| crystal | case | method | remark | lowest formation energy plus long-range migration barrier (charge +1) [eV] |
|---|---|---|---|---|
| hydrogen interstitial (H_i) in a-InGaZnO4 quenched at a rate of 270 K/ps | number of atoms: 168, sample index: 1, Fermi level: CBM, reference: ½H2 | DFT-r2SCAN | a learned potential made the glass; the activation energy is too high, to judge by measurements | 0.27 |